Calculated properties

AgBaGe$_2$Mg (space group I$\bar{4}$m2, No. 119) was studied in BEEF-vdW, where its density of states within about 0.4 eV of the Fermi level equals 0.293 states/eV per atom.

Na substituting for Ge (Na$_{\mathrm{Ge}}$) in A15 niobium-germanium (1 in 8) was studied in r2SCAN+SOC, where its density of states within about 0.4 eV of the Fermi level equals 1.006 states/eV per atom.

Within AM05, Ga substituting for Ge (Ga$_{\mathrm{Ge}}$) (site 1 of 2) in Ge$_2$LaRu$_2$Sr (space group P4mm, No. 99) (1 in 8) is found to have a density of states within about 0.4 eV of the Fermi level of 0.646 states/eV per atom.

A neutral O interstitial defect (O$_{\mathrm{i}}$) in C$_4$HfTa$_3$ (space group Cmmm, No. 65) (32-atom cell) was studied in r2SCAN+D3(BJ)-ATM, where its density of states within about 0.4 eV of the Fermi level equals 0.258 states/eV per atom.

Within GGA-PBEsol, Nb substituting for Zr (Nb$_{\mathrm{Zr}}$) in ordered Hf$_{0.5}$Zr$_{0.5}$Ag (space group P4mm, No. 99) (10% Nb) is found to have a density of states within about 0.4 eV of the Fermi level of 0.523 states/eV per atom.

Sb substituting for Ru (Sb$_{\mathrm{Ru}}$) in Heusler AlNbRu$_2$ (1 in 16) was studied in GGA-PBEsol, where its density of states within about 0.4 eV of the Fermi level equals 0.451 states/eV per atom.

Within BLYP, OY$_3$Zr (space group Pm$\bar{3}$m, No. 221) is found to have a density of states within about 0.4 eV of the Fermi level of 1.137 states/eV per atom.

Ga$_4$LaNiRh$_2$ (space group R$\bar{3}$m, No. 166) was studied in SG4, where its density of states within about 0.4 eV of the Fermi level equals 0.481 states/eV per atom.

Rh substituting for Co (Rh$_{\mathrm{Co}}$) in B$_2$Co$_2$Hf (space group I4/mmm, No. 139) (10% Rh) was studied in GGA-PBEsol, where its density of states within about 0.4 eV of the Fermi level equals 0.464 states/eV per atom.

Within r2SCAN+rVV10+SOC, HfMo$_8$Nb$_2$ (space group C2/m, No. 12) is found to have a density of states within about 0.4 eV of the Fermi level of 0.568 states/eV per atom.

Within r²SCAN, Gd substituting for La (Gd$_{\mathrm{La}}$) in Ge$_2$LaNi$_4$ (space group I4/mcm, No. 140) (1 in 4) is found to have a density of states within about 0.4 eV of the Fermi level of 0.660 states/eV per atom, a spin polarisation near the Fermi level of -1.03 %, a net spin moment of the cell of 7.422 μB and a largest spin moment on one atom of 7.139 μB.

Within HSE, Al substituting for Pt (6-fold site) in SrPt4B (space group P6/mmm) (1 in 24) is found to have a density of states within about 0.4 eV of the Fermi level of 0.278 states/eV per atom.

A neutral vacancy on the Ni sublattice (V$_{\mathrm{Ni}}$) in Co$_4$NbNi (space group F$\bar{4}$3m, No. 216) (24-atom cell) was studied in HISS, where its density of states within about 0.4 eV of the Fermi level equals 0.260 states/eV per atom, its spin polarisation near the Fermi level equals 1.51 %, its net spin moment of the cell equals 25.98 μB and its largest spin moment on one atom equals 2.028 μB.

Pt7Cu (space group Fm-3m) was studied in SOGGA11, where its density of states within about 0.4 eV of the Fermi level equals 1.237 states/eV per atom.

B$_4$Ta$_3$V (space group Cm, No. 8) was studied in TASK, where its density of states within about 0.4 eV of the Fermi level equals 0.234 states/eV per atom.

Within r²SCAN, Ga substituting for Zn (next to 8 Mg and 4 Zn) in Mg5Zn3 (space group C2/m) (1 in 12) is found to have a density of states within about 0.4 eV of the Fermi level of 0.299 states/eV per atom.